Cd₂SeS [Pmc2₁, #26] / r2SCAN meta-GGA / r2SCAN phonon thermal conductivity in the a direction at 300 K from Boltzmann transport theory 7.63 W/(m·K) / phonon thermal conductivity along b at 300 K from r²SCAN Boltzmann transport calculations 6.91 W/(m·K) / κ_L along c at 300 K (r2SCAN-BTE) 7.99 W/(m·K) / phonon mean free path at 50% cumulative lattice thermal conductivity at 300 K (BTE, r2SCAN) 235.0 nm / κ_L (avg., isotopically pure, 300 K, r2SCAN-BTE) 7.64 W/(m·K) / four-phonon contribution to the total scattering rate of heat-carrying phonons at 300 K (BTE, r2SCAN) 35.5 %
InSBr [Pbca, #61] / r²SCAN+rVV10, harmonic (remark: relaxed again to a c axis 18% shorter than its try's) / lowest zone-centre optical mode frequency calculated with r2SCAN (negative if imaginary) 21 cm-1 / highest q = 0 phonon frequency from the analytic part of the r2SCAN dynamical matrix 327 cm-1 / lowest cell-doubling phonon frequency (r2SCAN, negative if imaginary) 13 cm-1 / max. imag. phonon freq. (r2SCAN, listed as negative, 0 if none) 0 cm-1 / phonon cutoff frequency from r2SCAN 330 cm-1 / r2SCAN phonon frequency averaged over all modes 158 cm-1